First-principles data

YTiRuO₆ [P1, no. 1]
functional: DFT (r2SCAN)
magnetic moment: 0.00 Bohr magnetons per atom

Cs₂WSe₄ [Pnma, no. 62]
functional: r²SCAN+rVV10
magnetic moment: 0.00 Bohr magnetons per atom

Sc₂Mo₃Ni [R-3m, no. 166]
functional: DFT (r2SCAN)
magnetic moment: 0.00 Bohr magnetons per atom

YTaRu₄Sn₂ [P4/mmm, no. 123]
functional: DFT (r2SCAN)
magnetic moment: 0.00 Bohr magnetons per atom

BaBi2Si3O9(TeO3) [P213]
functional: DFT (r2SCAN)
magnetic moment: 0.00 Bohr magnetons per atom

SrNd₃Ti₄O₁₂ [Pm, no. 6]
functional: DFT (r2SCAN)
remark: 4f moments left out; the magnetic order is undecided
magnetic moment: 0.15 Bohr magnetons per atom

PtGa [P6₃/mmc, no. 194]
functional: DFT (r2SCAN)
magnetic moment: 0.00 Bohr magnetons per atom

Er₃Ni₂Sb₃O₁₄ [C2, no. 5]
functional: r²SCAN+U
remark: 4f moments left out
magnetic moment: 0.00 Bohr magnetons per atom

Ga4GeAs3 [I-42m]
functional: DFT (r2SCAN)
magnetic moment: 0.00 Bohr magnetons per atom

TiRuSi₂Se₆ [R3, no. 146]
functional: r²SCAN+rVV10
magnetic moment: 0.00 Bohr magnetons per atom

AuGa [Pnma, no. 62]
functional: r²SCAN+rVV10
magnetic moment: 0.00 Bohr magnetons per atom

Cr₃Rh₂O₁₂ [R-3, no. 148]
functional: r²SCAN+U
magnetic moment: 0.00 Bohr magnetons per atom

beryllium imide [Pmn2₁, no. 31]
functional: r²SCAN+rVV10
magnetic moment: 0.00 Bohr magnetons per atom

Ta₃V₅O₂₀ [P4, no. 75]
functional: r²SCAN+U
magnetic moment: 0.00 Bohr magnetons per atom

Ba₁₁Cd₆Sb₁₂ [C2/m, no. 12]
functional: r²SCAN+rVV10
magnetic moment: 0.00 Bohr magnetons per atom

Y₃AsN₄ [R3m, no. 160]
functional: DFT (r2SCAN)
magnetic moment: 0.00 Bohr magnetons per atom